DFT results

TiVSi₄ (space group F222) by PBEsol → lattice constant a 4.649 angstrom, b 8.037 angstrom, c-axis length 8.400 angstrom, density 4.468 g/cm^3, mean nearest-neighbour distance 2.483 angstrom, min. internuclear distance 2.475 angstrom
MgCdGe₂O₆ (space group R3) by PBE → harmonic average of the effective mass of holes over crystal directions 2.206 m0